Q: What does r²SCAN+rVV10 give for the band of the bend of OH bonded to Si (mixed with the torsion of OH bonded to Si; the lower in wavenumber of 2 such; one mode per cell) at the reacting site after the step O-HfI3* + NH3 → O-HfI2(NH2)* + HI (earlier: HfI4 binds at O-H and loses I as HI) on hydroxylated α-cristobalite SiO₂(101) (single silanols, 4.9 OH/nm²) (simulation cell of 1.6 nm²) (remark: such values missed their lab check in r2SCAN+rVV10; the product may have lower forms)?
A: The band position (harmonic approximation) is 862 cm^-1.